When the reaction O-MoCl4* + H2O2 → O-MoCl3(OOH)* + HCl (co-reactant's ligand exchange; following O-H* + MoCl5 → O-MoCl4* + HCl; the grafted Mo is bonded to one O of the surface) on alpha-cristobalite SiO₂ (101) surface, single silanol coverage 4.9 /nm² (lateral cell area of 1.63 nm²) is calculated with HSE06-D3(BJ)//r²SCAN+rVV10 with a CCSD(T) cluster correction (remark: r2SCAN+rVV10 missed its lab check on barriers; a lower path may exist; the saddle may be that of another motion), the ΔE‡ (from the adsorbed state) is 0.98 eV and the ΔE‡ measured from the infinitely separated reactants is -0.04 eV.

When the Be_C–O_C center in carbon in Fd3̄m (charge -1, spin 1/2, about Cs symmetry, nucleus: O with 2 C at 1.45 Å and 1 Be at 1.62 Å, part of the defect, 2.07 Å from the atom with the most spin) is calculated with DFT-HSE06 (remark: the sign means little, as η is near 1), the nuclear quadrupole coupling constant of ¹⁷O is -11.1 MHz and the EFG asymmetry (Vxx − Vyy)/Vzz is 0.94.

When H₂O* → OH* + H* on Ru(101̄5) with 1.2 chd per nm² (1.69 nm² cell, chd: 1,3-cyclohexadiene) is calculated with RPBE//rev-vdW-DF2, the forward activation barrier from the adsorbed reactant is 0.71 eV and the Ea,rev (from separately adsorbed products) is 1.48 eV.

When H₂O* → OH* + H* on acac-precovered Mo(110) (2.3 acac/nm²) (1.75 nm² cell, acac: acetylacetonate) is calculated with RPBE//rev-vdW-DF2 (remark: the layer has a lower arrangement that the search missed; the barrier may be too high, as the path starts above the reactants' lowest state; the clean surface's cell may differ in width), the coverage-induced shift of the transition-state energy from its clean-surface value, both relative to the gas phase is 0.38 eV.

When GaSb (F-43m) with Se on 1.56% of the Sb sites (2.7×10²⁰ cm⁻³) (periodic array of neutral dopants, at the undoped r2SCAN+rVV10 lattice, no spin-orbit coupling) is calculated with DFT-r2SCAN (remark: not checked against measurements), the doping-induced energy shift of the bottom level of the split CB edge manifold is -0.240 eV, the spectral weight carried by the lowest level arising from the conduction-band-edge splitting is 50 %, the doping-induced shift of the second-lowest level of the split conduction band edge is 0.084 eV and the unfolded spectral weight of the second-lowest component of the split conduction band minimum is 43 %.

When the gas-phase reaction BCl₃ + CH₃CH₂OH → BCl₂OCH₂CH₃ + HCl is calculated with CCSD(T)//ωB97X-D3(BJ), the enthalpy of reaction at 298 K is -71.5 kJ mol⁻¹.

We ran PBEsol ΔSCF on r²SCAN+rVV10 geometries on a C atom (in C2H5; bonded to 3 H and C) of the adsorbed product of the step ZnEt2 → ZnEt* + Et* on bare InAs(110) (coverage 0.64 per nm²) (remark: not checked against measurements; the product may have lower forms) and found that its C 1s core-level shift (CLS) relative to C bonded to 3 H and C in gas-phase ZnEt2 is -1.35 eV.

When a Rh_Ga center in alpha-gallium nitride (charge +1, spin 1/2, about C1 symmetry, nucleus: Ga with 4 N at 1.93 to 1.94 Å, 3.27 Å from the atom with the most spin) is calculated with DFT-HSE06 (remark: the isotropic part lacks core polarization), the smallest-magnitude principal value of the ⁶⁹Ga hyperfine tensor is 13.1 MHz, the ⁶⁹Ga principal hyperfine coupling constant (second largest in magnitude) is 15.5 MHz and the ⁶⁹Ga principal hyperfine coupling constant (largest in magnitude) is 26.2 MHz.

We ran rev-vdW-DF2 on Mo(PF3)6 adsorbed on Si-terminated tetragonal MoSi2(112) precovered with 3.6 I per nm² (1.65 nm² cell) and found that its net charge of the adsorbed species by Bader analysis is -0.11 e, its adsorbate-induced work function change is -0.06 eV and its highest harmonic wavenumber of the adsorbate is 912 cm⁻¹.

When the etch step (*Ge)(*Si)Ge(OH)2 + H2O(g) + H2O(g) → (*Si)Ge(OH)3 + *GeH + H2O(g) (H2O breaking the Ge-Ge back bond, with a second H2O as the proton's relay; once the site has reacted with 1 H2O) on (100) surface of Si₀.₅Ge₀.₅ in the 2×1 reconstruction with one H at each end of every dimer (at the Ge initially bonded to O at 1.79 and 1.80 Å, Si at 2.40 Å and Ge at 2.44 Å, breaking its 2.44 Å bond, 1.22 nm² cell) is calculated with HSE06-D3(BJ)//r²SCAN+rVV10 (remark: its k-points omit Γ, so the gap may be too wide; one random arrangement of the alloy), the slab LUMO energy vs. vacuum after reaction, with any gas-phase product removed is -3.04 eV.

When diffusion of the interstitial H along the coincidence interface of tetragonal MoSi2(110) with TiN(001) (commensurate 6:12 interface supercell, rotated 1.7°, TiN strained 2.7%/-3.8%) is calculated with RPBE (remark: the same calculation in r2SCAN missed its lab check; an idealized interface), the E_segr vs the same defect in bulk MoSi₂ (<0 = bound) is -0.96 eV.

We ran DFT-HSE06 on La on Hf's site next to S on O's site in monoclinic HfO2 in P21/c (charge 0, spin 1/2, on the O site with 3 Hf at a mean 2.08 Å, about C1 symmetry, nucleus: O with 3 Hf at 2.09 to 2.23 Å and 1 La at 2.42 Å, 3.01 Å from the atom with the most spin) (remark: this charge is never the stable one) and found that its site-projected net spin of p character (PAW sphere) is 0.018 electrons.

When a Cu_Ge center in alpha-quartz germanium dioxide in P3₁21 is calculated with DD-RSH-CAM (remark: less sure for a partly filled d or f shell; the host's gap may be too wide; this method missed its lab check), the ε(0/1−) − Ev is 4.15 eV, the Ec − ε(0/1−) is 4.23 eV, the ε(1−/2−) − Ev is 5.34 eV and the Ec − ε(1−/2−) is 3.03 eV.

We ran RPBE//r²SCAN+rVV10 on the reaction Mg(THF)* + 2 F* → Mg vacancy + MgF2(THF)(g) at a top Mg atom (originally bonded to 5 F) on MgF₂(110) slab (A = 1.58 nm² per surface cell) (remark: not checked against measurements) and found that its E_des(etch product) is 3.86 eV.

When Hf on Al's site next to interstitial H in rhombohedral LaAlO3 in R-3c (charge 0, C1 symmetry, local vibrational mode: the highest of 3 found about its light atoms, mainly a stretch of Hf-H) is calculated with PBEsol at r²SCAN's lattice, the harmonic wavenumber is 1595 cm⁻¹.

We ran harmonic transition-state theory on RPBE//rev-vdW-DF2 on the surface reaction CoCl₂(a) → CoCl(a) + Cl(a) on the Si termination of CoSi₂(111) in the presence of 16.1 preadsorbed Si atoms per nm² (lateral cell area: 1.12 nm²) and found that its 300 °C reverse rate constant per site at unit coverages, log10(k/s⁻¹) is 3.6 and its base-10 logarithm of the reactive sticking coefficient at 300 °C is 0.0.

When a parallel bilayer of CdI2-type ZnBr2 on PtSe2 in AbC AbC stacking (sites lettered from the bottom, anions in capitals, strained to a common lattice) is calculated with optB86b-vdW (remark: not checked against measurements), the potential step ΔV (upper minus lower vacuum) is 228.8 mV, the rigid-layer shear mode frequency is 14.5 cm⁻¹ and the rigid-layer breathing mode frequency is 25.5 cm⁻¹.

When a C atom (in C2H6Ga; bonded to 3 H and Ga; one of 2 alike) of reacted GaMe3 (split into C2H6Ga (on Si) and CH3 (on Si)) on (2×2) adatom and rest-atom reconstruction of bare Si(111) (at a coverage of 0.65/nm²) is calculated with r²SCAN+rVV10 (remark: the real surface's full reconstruction is left out; other products may be lower), the interatomic distance between bonded C and H atoms is 1.09 Å, the interatomic distance between bonded C and Ga atoms is 1.96 Å and the height above the topmost non-hydrogen atom of the adsorbate-free surface is 2.2 Å.

We ran RPBE on rescaled r²SCAN geometries on cleavage fracture on (112̄0) planes in zinc in P6₃/mmc (cleaved between atomic layers spaced 1.30 Å apart) (remark: not checked against measurements) and found that its ideal work of separation W_sep to create two unrelaxed surfaces is 1.791 J/m2 and its peak cohesive stress in unrelaxed cleavage, approximated by the stress at r2SCAN's peak-stress opening is 11.6 GPa.

When the gas-phase reaction Ru(OH)₂Cl₂ + H₂O → Ru(OH)₃Cl + HCl is calculated with ωB97M-V//ωB97X-D3(BJ) (remark: this method missed its lab check on transition metals' reaction enthalpies), the enthalpy of reaction at 298 K is 13.1 kJ mol⁻¹, the ΔGr at 1 bar and 100 °C is 21.1 kJ mol⁻¹, the ΔGr at 1 bar and 200 °C is 23.1 kJ mol⁻¹, the ΔGr at 1 bar and 300 °C is 25.0 kJ mol⁻¹ and the ΔGr at 1 bar and 400 °C is 26.9 kJ mol⁻¹.

We ran rev-vdW-DF2 on SiCl₄ adsorbed on the Co/Si-terminated (100) surface of CoSi precovered with 3.2 Me-amd per nm² (1.56 nm² cell, Me-amd: N,N'-dimethylacetamidinate) (remark: the layer has a lower arrangement that the search missed) and found that its length of the longest Cl-Si bond within the adsorbed species is 2.04 Å.

When the Ge_Zr–Ge_Zr center in monoclinic zirconia (charge -1, spin 1/2, about C1 symmetry, nucleus: O with 1 Ge at 1.87 Å and 2 Zr at 2.09 to 2.11 Å, 1.87 Å from the atom with the most spin) is calculated with DFT-HSE06 (remark: this charge is never the stable one), the site-projected net spin of p character (PAW sphere) is 0.046 electrons.

When the reaction Zn* + 2 Cl* + 2 PEt3(g) → Zn vacancy + ZnCl2(PEt3)2(g) at a top Zn atom (originally bonded to 4 Cl) on (100) face of ZnCl₂ in the δ phase (A = 1.82 nm² per surface cell) is calculated with RPBE//r²SCAN+rVV10 (remark: not checked against measurements), the overall reaction energy, normalised to the number of atoms removed is -0.04 eV.

We ran transition-state theory on r²SCAN+rVV10 on the reaction Si-O + H2S → Si-SH + H-O of one molecule with one Si-O bond in amorphous SiO₂ network averaging 1/6 OH group per Si atom (model stoichiometry Si₃₆O₇₅H₆) (attack at the Si of one SiO4 unit, 1.61 Å bond picked for low final-state energy, leaving O shared by 2 Si with a bridging angle of 141°) (remark: not checked against measurements; the glass is a bond-switching model; may be several orders of magnitude too high; no tunnelling or back reaction) and found that its log10 of the rate constant in s⁻¹ from the pre-reaction complex at 25 °C is -18.0 and its common logarithm of the rate per bond in s⁻¹ at sorption equilibrium with 1 bar of gas at 25 °C is -21.5.